Simulation summary

Calculations on MgAl2HfN4 in R-3m with DFT-r2SCAN yield a G-modulus of 116 GPa and a Young modulus of 291 GPa.
Calculations on the (2 1 0) surface plane of scandium nickel arsenide ScNiAs in Pnma, #62 with DFT-r2SCAN yield an adsorption energy of intact NH₃ (r²SCAN) of -1.14 eV.